Relaxed structures from a DFT study of interstitial O near the interface of amorphous Al2O3 on monolayer MoS2

They can include metastable forms and reference structures, such as a clean host or a free molecule. Learned potentials proposed many of the starting structures, and made any amorphous part.

A periodic cell (Al60H8Mo16O95S32), relaxed in HSE06+D3(BJ):
211
Lattice="12.6898 0 0 0 10.9897 0 0 0 19.6064" pbc="T T T"
S 1.381 0.921 1.547
S 4.575 0.919 1.494
S 7.736 0.91 1.513
S 10.897 0.918 1.534
S 2.978 3.667 1.517
S 6.149 3.657 1.497
S 9.323 3.653 1.511
S 12.476 3.666 1.542
S 1.376 6.395 1.512
S 4.556 6.382 1.484
S 7.731 6.401 1.501
S 10.904 6.408 1.512
S 2.968 9.153 1.525
S 6.161 9.162 1.49
S 9.319 9.162 1.503
S 12.468 9.158 1.524
Mo 2.986 0.027 3.04
Mo 4.57 2.743 3.042
Mo 7.731 2.748 3.044
Mo 2.974 5.499 3.046
Mo 6.135 5.483 3.037
Mo 9.32 5.486 3.043
Mo 1.354 8.22 3.042
Mo 4.593 8.212 3.022
Mo 7.733 8.246 3.031
Mo 6.143 10.984 3.045
Mo 10.897 2.745 3.072
Mo 1.393 2.757 3.062
Mo 12.491 5.499 3.063
Mo 10.889 8.24 3.052
Mo 9.315 10.982 3.058
Mo 12.481 10.986 3.067
S 2.983 9.142 4.467
S 1.388 0.921 4.579
S 4.566 0.917 4.588
S 7.725 0.916 4.586
S 10.894 0.911 4.605
S 2.991 3.673 4.581
S 6.145 3.66 4.583
S 9.306 3.665 4.593
S 12.498 3.666 4.598
S 1.387 6.411 4.601
S 4.564 6.405 4.584
S 7.727 6.408 4.562
S 10.89 6.407 4.587
S 6.148 9.146 4.578
S 9.304 9.148 4.588
S 12.476 9.146 4.595
O 2.994 9.136 5.936
H 1.877 0.001 6.634
H 8.177 6.956 6.79
H 8.612 1.682 6.946
O 11.129 3.736 7.291
H 2.936 2.528 7.375
O 1.976 2.849 7.409
O 1.98 0.169 7.573
O 8.298 7.075 7.742
O 10.326 9.341 7.705
O 12.044 0.881 7.834
O 9.104 1.777 7.761
O 4.468 2.283 7.812
O 11.406 6.753 7.762
O 0.482 9.093 7.913
Al 10.86 2.232 8.046
O 6.395 4.812 8.021
O 3.633 5.045 8.086
O 0.823 5.548 8.083
Al 11.765 5.046 8.192
Al 10.002 7.747 8.236
Al 1.012 1.568 8.303
Al 11.754 10.103 8.263
Al 5.017 3.848 8.425
Al 2.002 4.318 8.447
Al 0.503 7.34 8.355
O 2.448 7.774 8.411
O 4.323 10.147 8.445
Al 2.234 9.577 8.461
Al 6.876 6.316 8.644
O 5.371 7.382 8.611
Al 4.934 0.852 8.713
Al 3.722 6.655 8.795
O 6.596 1.333 9.157
O 0.22 3.001 9.264
Al 8.35 1.673 9.42
Al 5.256 8.975 9.39
O 2.007 1.356 9.753
O 10.407 2.18 9.782
O 11.308 4.957 9.91
O 9.85 7.42 9.933
O 12.635 7.514 10.046
O 2.437 4.048 10.131
O 11.782 10.188 10.055
O 9.059 0.233 10.182
O 5.03 3.655 10.219
O 1.883 9.887 10.245
O 7.332 6.435 10.348
O 6.604 9.588 10.28
O 4.585 0.805 10.509
O 3.493 6.403 10.554
Al 1.422 2.747 10.665
O 7.769 2.816 10.662
Al 11.54 3.302 10.692
Al 10.808 0.501 10.798
Al 11.256 6.541 10.761
Al 2.858 0.373 10.941
Al 5.969 2.168 10.868
O 4.362 8.828 10.902
Al 0.302 9.055 10.921
Al 3.777 4.707 11.139
Al 7.943 10.316 11.134
Al 8.684 7.36 11.346
O 12.207 1.457 11.397
Al 3.151 7.799 11.642
Al 5.349 10.207 11.749
O 0.299 3.561 11.842
Al 6.581 5.854 11.818
O 8.902 9.048 11.866
O 6.78 0.421 12.012
Al 8.582 3.363 12.089
O 10.317 3.681 12.064
O 9.956 6.394 12.104
O 1.489 8.158 12.137
O 2.296 1.924 12.153
O 5.065 5.217 12.334
O 12.289 5.949 12.281
O 11.793 8.689 12.353
O 3.627 10.612 12.425
O 10.303 0.069 12.517
O 5.607 2.527 12.628
O 2.621 4.632 12.652
O 7.445 4.554 12.699
O 7.484 7.03 12.772
Al 0.414 1.866 12.883
Al 0.74 4.71 13.12
Al 10.682 5.124 13.091
Al 0.178 7.418 13.139
Al 10.284 9.359 13.062
O 8.529 2.046 13.222
O 5.93 9.274 13.182
O 3.735 7.385 13.327
Al 6.804 1.493 13.622
Al 2.903 2.959 13.631
O 1.073 0.299 13.698
Al 10.032 1.304 13.706
Al 5.814 4.051 13.7
Al 2.815 0.097 13.846
Al 3.124 5.844 14.019
O 11.707 1.806 14.106
Al 7.852 5.94 14.115
O 1.185 3.121 14.152
O 1.294 6.141 14.15
Al 4.622 8.67 14.154
O 11.912 4.599 14.326
O 9.373 5.005 14.316
O 4.062 4.111 14.494
O 9.179 8.885 14.484
O 3.411 1.536 14.664
O 11.813 7.402 14.673
Al 7.2 9.39 14.749
O 6.661 0.159 14.797
O 6.59 2.853 14.832
O 6.292 5.48 14.82
O 3.362 9.764 14.907
O 11.41 10.009 14.897
Al 12.648 0.227 15.052
O 9.488 0.685 15.213
Al 12.308 3.084 15.397
O 5.737 8.492 15.483
Al 12.458 5.899 15.673
O 8.21 6.785 15.722
O 3.368 6.093 15.82
Al 9.857 7.382 15.755
Al 9.634 4.596 16.046
Al 12.255 8.638 15.975
Al 9.739 10.05 16.021
O 0.871 9.88 16.125
O 0.234 1.536 16.241
Al 4.157 4.564 16.248
O 10.523 3.066 16.253
Al 3.788 1.671 16.404
O 10.731 5.925 16.406
O 7.953 9.868 16.421
O 0.393 4.37 16.487
Al 2.587 9.771 16.482
Al 6.782 0.268 16.629
Al 6.743 2.999 16.589
Al 6.827 5.751 16.594
O 0.685 7.259 16.621
Al 9.559 1.644 16.677
O 3.084 3.251 16.829
O 8.063 4.37 16.795
O 10.619 8.606 16.764
O 5.442 1.553 16.877
O 7.869 1.683 17.142
O 5.635 4.332 17.066
Al 2.354 6.854 17.1
O 2.716 0.436 17.213
Al 5.292 8.325 17.17
O 3.353 8.386 17.294
O 10.254 0.242 17.488
Al 1.697 4.065 17.601
Al 1.061 1.024 17.677
O 6.056 6.907 17.664
O 5.66 10.035 17.68
H 11.063 0.113 18.016
O 2.331 5.532 18.204
H 5.093 10.507 18.292
O 12.684 0.048 18.596
O 1.215 2.61 18.553
H 0.174 10.287 19.158
H 0.623 2.733 19.308

A periodic cell (Al60H8Mo16O95S32, charge -1, net moment 1 μB), relaxed in HSE06+D3(BJ):
211
Lattice="12.6898 0 0 0 10.9897 0 0 0 19.6064" pbc="T T T"
S 4.353 1.028 1.646
S 7.541 1.039 1.607
S 10.739 1.042 1.605
S 2.818 3.81 1.607
S 5.975 3.787 1.586
S 9.142 3.782 1.582
S 12.314 3.792 1.586
S 1.215 6.533 1.593
S 4.39 6.525 1.594
S 7.547 6.54 1.579
S 10.725 6.548 1.57
S 2.802 9.239 1.598
S 5.961 9.3 1.601
S 9.136 9.302 1.579
S 12.318 9.293 1.614
S 1.261 1.03 1.676
Mo 9.143 0.131 3.134
Mo 1.223 2.93 3.141
Mo 4.396 2.917 3.147
Mo 7.557 2.881 3.131
Mo 10.733 2.881 3.129
Mo 2.804 5.63 3.141
Mo 5.973 5.61 3.13
Mo 9.147 5.622 3.105
Mo 12.306 5.626 3.116
Mo 1.202 8.347 3.146
Mo 4.398 8.34 3.146
Mo 7.556 8.381 3.115
Mo 10.714 8.375 3.117
Mo 2.802 0.014 3.204
Mo 5.967 0.121 3.158
Mo 12.313 0.13 3.154
S 7.567 6.542 4.637
S 10.714 6.543 4.642
S 1.207 1.077 4.682
S 4.383 1.059 4.692
S 7.562 1.052 4.678
S 10.728 1.057 4.675
S 2.807 3.816 4.678
S 5.987 3.796 4.683
S 9.147 3.803 4.659
S 12.317 3.812 4.654
S 1.191 6.52 4.678
S 4.399 6.517 4.686
S 2.795 9.198 4.669
S 5.986 9.274 4.684
S 9.136 9.286 4.659
S 12.287 9.281 4.668
O 2.824 9.013 6.163
H 2.473 0.226 6.764
H 8.14 6.927 6.775
H 8.686 1.516 6.974
O 11.188 3.559 7.298
H 3.081 2.389 7.465
O 2.098 2.64 7.518
O 2.086 0.014 7.614
O 11.369 6.57 7.739
O 8.3 6.991 7.729
O 0.326 8.858 7.723
O 10.273 9.227 7.732
O 9.208 1.619 7.77
O 4.608 2.213 7.8
O 12.142 0.728 7.871
Al 10.945 2.056 8.026
O 6.437 4.74 7.99
Al 2.031 9.248 8.01
O 3.636 4.907 8.114
O 0.801 5.336 8.095
O 4.993 10.156 8.07
Al 11.752 4.882 8.195
O 2.365 7.504 8.228
Al 9.993 7.612 8.216
Al 11.723 9.969 8.237
Al 0.448 7.116 8.282
Al 1.116 1.386 8.421
Al 5.069 3.787 8.423
Al 1.997 4.128 8.525
Al 5.256 0.799 8.597
Al 6.895 6.232 8.633
O 5.395 7.292 8.555
Al 3.738 6.553 8.721
O 6.789 1.403 9.196
Al 5.455 8.953 9.204
O 0.386 2.86 9.336
Al 8.541 1.675 9.471
O 10.513 2.097 9.775
O 2.037 1.091 9.932
O 11.348 4.82 9.92
O 9.866 7.304 9.918
O 1.87 9.552 9.866
O 12.612 7.378 9.974
O 11.841 10.105 10.03
O 9.163 0.177 10.202
O 5.146 3.635 10.224
O 2.552 3.878 10.184
O 4.71 0.59 10.34
O 7.343 6.391 10.337
O 6.711 9.459 10.309
O 3.554 6.368 10.498
Al 3.059 10.769 10.525
O 4.279 8.957 10.578
O 7.94 2.852 10.675
Al 11.661 3.194 10.73
Al 11.264 6.417 10.745
Al 10.899 0.425 10.825
Al 6.151 2.188 10.85
Al 1.584 2.562 10.795
Al 0.323 8.913 10.811
Al 3.843 4.663 11.135
Al 8.032 10.265 11.133
Al 8.718 7.32 11.34
O 12.259 1.42 11.45
Al 3.194 7.828 11.488
Al 5.432 10.247 11.591
Al 6.61 5.832 11.82
O 6.868 0.451 11.921
O 0.395 3.512 11.885
O 8.999 9.002 11.864
O 1.523 8.134 12.012
Al 8.676 3.387 12.136
O 10.422 3.622 12.114
O 9.969 6.306 12.09
O 3.582 10.499 12.246
O 12.321 5.912 12.274
O 11.844 8.638 12.324
O 2.348 1.95 12.374
O 5.086 5.214 12.355
O 10.36 0.041 12.539
O 5.7 2.525 12.595
O 2.674 4.646 12.644
O 7.491 4.553 12.695
O 7.514 7.03 12.755
Al 0.455 1.886 12.955
O 5.945 9.334 13.045
Al 0.809 4.722 13.134
Al 10.742 5.096 13.114
Al 0.25 7.397 13.11
Al 10.366 9.33 13.082
O 8.583 2.043 13.233
O 3.805 7.466 13.157
Al 2.824 0.284 13.59
Al 6.861 1.504 13.599
O 1.065 0.316 13.721
Al 10.084 1.299 13.709
Al 2.92 3.036 13.732
Al 5.827 4.043 13.734
Al 3.257 5.906 13.906
Al 4.611 8.795 14.016
O 11.731 1.838 14.143
Al 7.896 5.928 14.091
O 1.387 6.201 14.077
O 1.204 3.19 14.257
O 9.406 4.972 14.317
O 11.958 4.637 14.372
O 4.088 4.167 14.545
O 9.216 8.866 14.477
O 3.502 1.562 14.62
O 6.716 0.156 14.749
O 11.863 7.397 14.662
Al 7.239 9.393 14.707
O 3.366 9.892 14.745
O 6.622 2.841 14.827
O 6.344 5.478 14.782
O 11.43 10.006 14.878
Al 12.679 0.221 15.081
O 9.527 0.692 15.218
Al 12.326 3.1 15.441
O 5.735 8.549 15.356
Al 12.431 5.904 15.715
O 3.509 6.271 15.652
O 8.224 6.779 15.7
Al 9.848 7.404 15.763
Al 12.283 8.632 15.959
Al 9.772 10.061 16.017
Al 9.621 4.605 16.062
O 0.891 9.864 16.085
O 0.246 1.538 16.279
Al 3.834 1.674 16.349
O 10.532 3.087 16.282
Al 2.624 9.851 16.33
Al 4.041 4.693 16.377
O 10.714 5.946 16.417
O 7.982 9.865 16.389
Al 6.802 5.747 16.549
Al 6.814 0.275 16.594
Al 6.726 3.006 16.586
O 0.365 4.395 16.571
O 0.713 7.234 16.624
Al 9.581 1.651 16.684
O 3.063 3.202 16.766
O 8.045 4.378 16.797
O 10.649 8.613 16.756
O 5.476 1.555 16.859
Al 2.437 6.927 16.914
O 5.602 4.35 17.025
Al 5.29 8.358 17.044
O 7.888 1.69 17.125
O 2.746 0.455 17.159
O 3.376 8.465 17.159
O 10.287 0.244 17.484
Al 1.732 4.029 17.57
O 6.025 6.938 17.563
O 5.687 10.041 17.607
Al 1.117 1.038 17.701
O 2.677 5.457 17.844
H 11.09 0.113 18.022
H 5.115 10.498 18.226
O 0.049 0.027 18.573
O 1.277 2.627 18.594
H 0.212 10.452 19.326
H 0.723 2.723 19.379

A periodic cell (Al60H8Mo16O95S32, charge -1, net moment 1 μB), relaxed in HSE06+D3(BJ):
211
Lattice="12.6898 0 0 0 10.9897 0 0 0 19.6064" pbc="T T T"
S 3.939 1.686 1.581
S 7.089 1.676 1.615
S 10.244 1.667 1.626
S 2.324 4.388 1.599
S 5.508 4.425 1.599
S 8.671 4.418 1.615
S 11.835 4.397 1.608
S 0.725 7.126 1.575
S 3.929 7.176 1.579
S 7.087 7.171 1.612
S 10.233 7.172 1.614
S 2.288 9.923 1.635
S 5.491 9.92 1.604
S 8.665 9.913 1.621
S 0.7 1.667 1.684
S 11.797 9.901 1.658
Mo 2.371 0.824 3.147
Mo 5.496 0.763 3.144
Mo 3.927 3.503 3.136
Mo 2.346 6.231 3.104
Mo 11.825 6.227 3.138
Mo 5.494 6.253 3.137
Mo 3.912 8.991 3.132
Mo 7.075 9.007 3.148
Mo 8.661 0.755 3.159
Mo 11.807 0.754 3.18
Mo 0.735 3.515 3.168
Mo 7.083 3.511 3.151
Mo 10.25 3.499 3.161
Mo 8.665 6.246 3.151
Mo 0.694 8.911 3.165
Mo 10.229 8.984 3.176
S 0.762 7.108 4.614
S 2.303 9.921 4.633
S 0.727 1.673 4.693
S 3.939 1.692 4.691
S 7.075 1.678 4.692
S 10.238 1.677 4.698
S 2.344 4.43 4.673
S 5.495 4.428 4.681
S 8.664 4.419 4.698
S 11.838 4.428 4.683
S 10.243 7.15 4.695
S 3.905 7.164 4.667
S 7.072 7.172 4.677
S 5.479 9.915 4.677
S 8.647 9.913 4.705
S 11.821 9.904 4.71
O 0.927 6.984 6.082
H 2.177 10.722 6.619
H 8.172 7.061 6.81
H 8.751 1.597 6.988
O 11.285 3.465 7.298
H 3.153 2.298 7.401
O 2.185 2.61 7.414
O 2.181 10.874 7.574
O 11.468 6.447 7.729
O 8.406 6.912 7.736
O 10.399 9.097 7.714
O 12.201 0.632 7.836
O 9.271 1.531 7.788
O 4.68 2.108 7.812
O 0.512 8.883 7.892
Al 11.022 1.974 8.049
O 6.602 4.592 8.011
O 3.819 4.871 8.052
O 0.95 5.275 8.107
Al 0.549 7.072 8.096
Al 11.909 4.768 8.204
Al 10.113 7.488 8.216
O 4.923 10.015 8.196
Al 1.185 1.334 8.277
O 2.634 7.622 8.28
Al 11.806 9.884 8.264
Al 5.207 3.67 8.413
Al 2.204 4.118 8.398
Al 2.143 9.306 8.474
Al 7.039 6.099 8.64
O 5.563 7.173 8.56
Al 5.242 0.674 8.65
Al 3.893 6.504 8.733
O 6.83 1.217 9.196
O 0.38 2.737 9.264
Al 5.535 8.812 9.265
Al 8.582 1.498 9.472
O 2.177 1.12 9.726
O 10.575 1.946 9.792
O 11.461 4.696 9.918
O 10.003 7.165 9.917
O 0.089 7.274 9.92
O 2.637 3.822 10.078
O 11.908 9.95 10.054
O 9.244 0.021 10.21
O 5.235 3.49 10.214
O 1.999 9.661 10.215
O 7.491 6.213 10.349
O 6.828 9.34 10.3
O 4.782 0.569 10.447
O 3.669 6.215 10.49
Al 1.625 2.529 10.631
O 7.991 2.648 10.7
Al 11.732 3.049 10.697
Al 11.439 6.302 10.718
O 4.512 8.684 10.719
Al 10.979 0.271 10.822
Al 3.055 0.145 10.885
Al 6.182 1.993 10.854
Al 0.429 8.777 10.867
Al 3.959 4.518 11.091
Al 8.138 10.094 11.155
Al 8.865 7.131 11.34
O 12.367 1.229 11.411
Al 3.338 7.649 11.536
Al 5.536 10 11.656
O 0.507 3.328 11.824
Al 6.749 5.645 11.825
O 9.105 8.818 11.868
O 6.966 0.23 11.985
O 2.491 1.69 12.121
Al 8.788 3.172 12.134
O 10.53 3.442 12.089
O 10.147 6.161 12.092
O 1.662 7.92 12.051
O 12.488 5.715 12.252
O 11.978 8.431 12.327
O 5.216 5.038 12.35
O 3.795 10.353 12.354
O 10.489 10.823 12.538
O 5.781 2.33 12.613
O 2.831 4.384 12.588
O 7.616 4.347 12.704
O 7.675 6.818 12.77
Al 0.623 1.644 12.866
Al 0.966 4.486 13.093
Al 10.901 4.907 13.078
Al 0.408 7.175 13.107
O 6.118 9.079 13.109
Al 10.487 9.116 13.053
O 8.725 1.83 13.238
O 3.942 7.222 13.195
Al 6.987 1.28 13.596
Al 3.122 2.747 13.605
O 1.273 0.08 13.683
Al 10.235 1.09 13.709
Al 5.976 3.84 13.726
Al 3.016 10.865 13.782
Al 3.421 5.633 13.896
O 11.914 1.585 14.104
O 1.397 2.897 14.133
Al 8.054 5.711 14.097
O 1.553 5.918 14.083
Al 4.828 8.457 14.087
O 12.134 4.386 14.32
O 9.575 4.764 14.293
O 4.228 3.919 14.506
O 9.398 8.635 14.478
O 3.66 1.299 14.582
O 12.069 7.175 14.654
Al 7.414 9.172 14.714
O 6.767 2.624 14.816
O 6.497 5.266 14.793
O 3.568 9.544 14.848
O 6.884 10.924 14.769
O 11.619 9.781 14.886
Al 0.168 0.001 15.042
O 9.711 0.466 15.221
Al 12.51 2.858 15.385
O 5.951 8.287 15.421
O 3.7 6.032 15.643
Al 12.653 5.669 15.662
O 8.408 6.541 15.714
Al 10.033 7.168 15.763
Al 9.81 4.378 16.032
Al 12.476 8.404 15.956
Al 9.969 9.831 16.008
O 1.089 9.639 16.08
O 0.445 1.309 16.238
O 10.72 2.855 16.244
Al 4.029 1.437 16.321
Al 4.225 4.444 16.351
O 10.922 5.707 16.378
Al 2.808 9.565 16.429
O 8.18 9.643 16.391
O 0.581 4.144 16.498
Al 7.006 0.042 16.606
Al 6.91 2.772 16.574
Al 6.986 5.509 16.561
O 0.92 7.001 16.61
Al 9.772 1.426 16.684
O 3.251 2.956 16.726
O 5.663 1.317 16.85
O 8.234 4.138 16.774
O 10.84 8.377 16.751
Al 2.635 6.669 16.923
O 5.782 4.109 17.015
O 2.954 0.213 17.137
O 8.077 1.463 17.126
Al 5.503 8.107 17.11
O 3.576 8.191 17.243
O 10.5 0.023 17.477
Al 1.919 3.779 17.539
O 6.234 6.681 17.615
O 5.895 9.797 17.644
Al 1.326 0.809 17.65
O 2.869 5.195 17.834
H 11.264 10.864 18.056
H 5.393 10.225 18.341
O 1.493 2.378 18.545
O 0.339 10.782 18.604
H 0.618 10.238 19.337
H 1.073 2.352 19.423

A periodic cell (Al60H8Mo16O95S32, charge -2), relaxed in HSE06+D3(BJ):
211
Lattice="12.6898 0 0 0 10.9897 0 0 0 19.6064" pbc="T T T"
S 10.754 6.558 1.546
S 2.843 9.247 1.498
S 4.359 1.028 1.633
S 7.568 1.047 1.585
S 10.779 1.049 1.584
S 2.85 3.838 1.576
S 6.006 3.802 1.558
S 9.174 3.788 1.562
S 12.346 3.803 1.555
S 1.249 6.571 1.585
S 4.42 6.559 1.584
S 7.582 6.554 1.557
S 5.977 9.308 1.586
S 9.17 9.315 1.559
S 12.372 9.297 1.602
S 1.323 1.029 1.664
Mo 5.992 0.135 3.135
Mo 9.177 0.143 3.113
Mo 12.356 0.143 3.132
Mo 4.421 2.944 3.117
Mo 7.584 2.89 3.106
Mo 10.771 2.888 3.106
Mo 1.263 2.958 3.113
Mo 2.837 5.647 3.117
Mo 6.016 5.623 3.107
Mo 9.178 5.633 3.083
Mo 12.324 5.632 3.091
Mo 1.305 8.406 3.133
Mo 4.376 8.389 3.132
Mo 7.592 8.387 3.095
Mo 10.743 8.377 3.096
Mo 2.834 10.927 3.187
S 9.178 3.809 4.631
S 12.354 3.821 4.634
S 1.221 6.544 4.647
S 7.601 6.555 4.618
S 10.746 6.552 4.619
S 9.17 9.298 4.637
S 12.328 9.292 4.648
S 1.265 1.09 4.652
S 4.394 1.071 4.658
S 7.588 1.062 4.656
S 10.768 1.065 4.653
S 2.839 3.836 4.652
S 6.014 3.808 4.659
S 4.431 6.538 4.658
S 2.829 9.204 4.731
S 6.013 9.289 4.663
O 2.851 9 6.252
H 2.288 0.223 6.707
H 8.134 6.922 6.768
H 8.666 1.511 6.967
O 11.171 3.558 7.311
H 3.051 2.384 7.459
O 2.077 2.645 7.532
O 2.041 0.025 7.614
O 8.291 6.988 7.726
O 0.321 8.852 7.737
O 9.182 1.615 7.768
O 4.595 2.213 7.818
O 11.36 6.57 7.753
O 10.261 9.23 7.76
O 12.119 0.73 7.883
Al 10.918 2.05 8.016
O 6.436 4.731 8.012
Al 2.041 9.24 7.973
O 3.633 4.907 8.125
O 0.788 5.33 8.109
O 4.979 10.152 8.095
Al 11.74 4.881 8.197
Al 9.983 7.61 8.217
Al 11.721 9.966 8.237
Al 0.445 7.114 8.292
O 2.342 7.487 8.27
Al 1.095 1.386 8.43
Al 5.061 3.784 8.429
Al 1.995 4.135 8.526
Al 5.242 0.797 8.6
Al 6.89 6.231 8.632
O 5.389 7.288 8.565
Al 3.73 6.552 8.728
O 6.777 1.394 9.206
Al 5.451 8.947 9.215
O 0.371 2.853 9.358
Al 8.529 1.669 9.471
O 10.497 2.092 9.774
O 2.03 1.091 9.939
O 11.336 4.817 9.926
O 9.852 7.297 9.921
O 1.879 9.546 9.868
O 12.601 7.375 9.986
O 11.842 10.105 10.036
O 9.153 0.172 10.206
O 5.135 3.632 10.235
O 2.54 3.883 10.191
O 7.335 6.388 10.34
O 6.709 9.452 10.319
O 4.706 0.593 10.355
O 3.556 6.365 10.509
Al 3.052 10.769 10.527
O 4.287 8.951 10.598
O 7.928 2.844 10.68
Al 11.654 3.187 10.726
Al 11.254 6.414 10.746
Al 10.89 0.421 10.824
Al 1.578 2.563 10.799
Al 0.326 8.912 10.806
Al 6.134 2.179 10.852
Al 3.835 4.661 11.14
Al 8.027 10.261 11.141
Al 8.709 7.316 11.342
O 12.241 1.417 11.46
Al 3.187 7.828 11.491
Al 5.426 10.24 11.598
Al 6.601 5.825 11.82
O 6.862 0.443 11.934
O 0.385 3.508 11.893
O 8.993 8.996 11.87
O 1.516 8.13 12.017
Al 8.667 3.381 12.136
O 10.413 3.618 12.116
O 9.96 6.305 12.097
O 12.311 5.908 12.28
O 11.84 8.639 12.331
O 3.573 10.497 12.253
O 2.34 1.951 12.38
O 5.079 5.209 12.364
O 10.348 0.037 12.543
O 5.692 2.519 12.601
O 7.485 4.548 12.696
O 2.664 4.645 12.65
O 7.504 7.024 12.756
Al 0.444 1.885 12.959
Al 0.8 4.718 13.14
Al 10.735 5.09 13.116
Al 0.24 7.395 13.113
O 5.939 9.329 13.058
Al 10.361 9.328 13.087
O 8.575 2.041 13.238
O 3.796 7.465 13.163
Al 2.816 0.283 13.596
Al 6.854 1.501 13.604
O 1.057 0.316 13.724
Al 10.077 1.295 13.713
Al 2.91 3.035 13.742
Al 5.816 4.04 13.741
Al 3.249 5.904 13.911
Al 4.6 8.793 14.026
Al 7.89 5.923 14.091
O 1.377 6.199 14.081
O 11.722 1.836 14.15
O 1.195 3.187 14.264
O 9.398 4.966 14.32
O 11.949 4.632 14.378
O 9.208 8.863 14.481
O 3.493 1.56 14.628
O 4.077 4.167 14.552
O 11.853 7.393 14.668
Al 7.227 9.393 14.713
O 6.703 0.156 14.757
O 6.615 2.84 14.83
O 6.337 5.475 14.782
O 3.36 9.893 14.753
O 11.42 10.006 14.883
Al 12.676 0.214 15.088
O 9.515 0.69 15.221
O 5.723 8.553 15.368
Al 12.319 3.094 15.45
Al 12.423 5.899 15.721
O 3.501 6.275 15.653
O 8.217 6.775 15.7
Al 9.841 7.4 15.764
Al 12.275 8.627 15.966
Al 9.765 10.059 16.021
Al 9.612 4.6 16.067
O 0.888 9.85 16.07
O 0.241 1.531 16.286
O 10.522 3.082 16.286
Al 2.617 9.85 16.34
Al 3.819 1.669 16.361
Al 4.021 4.695 16.393
O 10.705 5.941 16.419
O 7.973 9.864 16.391
Al 6.801 0.272 16.603
Al 6.713 3.002 16.591
O 0.358 4.391 16.576
Al 6.791 5.741 16.55
O 0.703 7.226 16.629
Al 9.572 1.645 16.691
O 3.049 3.197 16.77
O 8.034 4.374 16.797
O 10.64 8.608 16.757
O 5.465 1.555 16.86
Al 2.428 6.926 16.919
O 5.589 4.347 17.021
O 7.878 1.686 17.127
Al 5.278 8.355 17.056
O 2.728 0.454 17.162
O 3.367 8.46 17.161
O 10.282 0.238 17.482
Al 1.72 4.022 17.585
O 6.013 6.931 17.559
O 5.676 10.037 17.613
Al 1.101 1.034 17.723
O 2.68 5.447 17.831
H 11.085 0.101 18.023
H 5.17 10.46 18.31
O 0.036 10.972 18.544
O 1.259 2.621 18.599
H 0.787 2.712 19.439
H 0.158 10.504 19.371
